Calculated properties

formula, symmetry, system, theory, remark, result
ordered Ge0.5Si5.5C, R3m, -2.4% (0001) biaxial strain, GGA-PBE, -, DOS near EF (about ±0.4 eV) 0.132 states/eV per atom
NbSiC2, P3m1, +2.4% uniaxial strain along [0001], GGA-PBEsol, -, DOS near EF (about ±0.4 eV) 0.231 states/eV per atom; strain energy per atom 7.948 meV atom⁻¹; uniaxial stress (tension positive) 8.961 GPa
InLiO, P4/mmm, -, GGA-PBEsol, -, DOS near EF (about ±0.4 eV) 0.162 states/eV per atom
TaMo3S5Se3, Pm, -0.75% uniaxial deformation along [001], GFN1-xTB (tight binding), -, DOS near EF (about ±0.4 eV) 0.287 states/eV per atom; strain energy per atom 0.311 meV atom⁻¹; uniaxial stress (tension positive) -0.709 GPa
B3N2Sb, C2/m, -, r2SCAN+rVV10, -, DOS near EF (about ±0.4 eV) 0.090 states/eV per atom
MoPt2Si3, Pmc21, +1% uniaxial deformation along [100], r²SCAN, -, DOS near EF (about ±0.4 eV) 0.199 states/eV per atom; strain energy per atom 1.156 meV atom⁻¹; uniaxial stress (tension positive) 2.438 GPa
HfW3C2, P63/mmc, -, LAK, -, DOS near EF (about ±0.4 eV) 0.657 states/eV per atom
RuIrO4, P21/c, "-4.5% equibiaxial strain in (001), other strain components zero", GGA-PBEsol, -, "DOS near EF (about ±0.4 eV) 0.494 states/eV per atom; strain energy per atom 99.58 meV atom⁻¹; average in-plane normal stress (+ tensile, − compressive) -40.56 GPa"
CoCu, Imma, -, GGA-PBEsol, -, DOS near EF (about ±0.4 eV) 1.004 states/eV per atom; spin polarization ratio near the Fermi energy -67.80 %; largest atomic spin magnetic moment 1.639 μB; configurational energy (R-3m ordering taken as zero) 16.65 meV atom⁻¹
Ni4SeTe3, P-3m1, P-3m1 order with 25% unlike pairs, AM05, "doubtful: the average over energy may be far from the value at the Fermi level itself, and can even change the other way", DOS near EF (about ±0.4 eV) 0.686 states/eV per atom
ZrAs2, Pnma, -, GGA-PBEsol, -, DOS near EF (about ±0.4 eV) 0.187 states/eV per atom
Mn3PtN, R-3m, +3% (10-10) biaxial strain, GGA-PBEsol, -, "DOS near EF (about ±0.4 eV) 1.103 states/eV per atom; largest atomic spin magnetic moment 2.483 μB; average in-plane normal stress (+ tensile, − compressive) 7.270 GPa"
Ti5CoSb2, I4/mcm, -1.5% biaxial strain in the (100) plane, GGA-PBE, -, "DOS near EF (about ±0.4 eV) 1.249 states/eV per atom; strain energy per atom 4.994 meV atom⁻¹; average in-plane normal stress (+ tensile, − compressive) -3.273 GPa"
ScB12, Fm-3m, -, revPBE, -, DOS near EF (about ±0.4 eV) 0.080 states/eV per atom
Ta6Cr7, R-3m, -, TPSS, -, DOS near EF (about ±0.4 eV) 0.896 states/eV per atom
Nb3WO8, C2/m, -0.75% biaxial strain in the (001) plane, GGA-PBEsol, -, "DOS near EF (about ±0.4 eV) 0.435 states/eV per atom; strain energy per atom 1.106 meV atom⁻¹; average in-plane normal stress (+ tensile, − compressive) -2.128 GPa"
NbMnFe4, P-6m2, -, GGA-PBE, -, DOS near EF (about ±0.4 eV) 1.054 states/eV per atom; spin polarization ratio near the Fermi energy 2.30 %; largest atomic spin magnetic moment 3.297 μB
NbZr2TiO8, P-4m2, -, GGA-PBEsol, doubtful, DOS near EF (about ±0.4 eV) 0.305 states/eV per atom; spin polarization ratio near the Fermi energy 34.71 %
magnetite (Fe3O4), -, -, GGA-PBEsol, doubtful, DOS near EF (about ±0.4 eV) 0.469 states/eV per atom
Ti3VSi8, Amm2, "-2.4% equibiaxial strain in (001), other strain components zero", SCAN, -, DOS near EF (about ±0.4 eV) 0.319 states/eV per atom
Mo6PtAl, P-4m2, -, vdW-DF-C09, -, DOS near EF (about ±0.4 eV) 0.736 states/eV per atom
Be2Mn, P63/mmc, -, SCAN, -, DOS near EF (about ±0.4 eV) 0.613 states/eV per atom
FePt2Ni9, P4/mmm, +1% uniaxial strain along [001], GGA-PBEsol, -, DOS near EF (about ±0.4 eV) 1.301 states/eV per atom; spin polarization ratio near the Fermi energy -55.41 %; largest atomic spin magnetic moment 2.856 μB
VMo3Te2S6, Pm, "+1.6% [100] uniaxial strain, lateral dimensions fixed", rVV10, -, DOS near EF (about ±0.4 eV) 0.440 states/eV per atom; strain energy per atom 2.633 meV atom⁻¹; uniaxial stress (tension positive) 2.487 GPa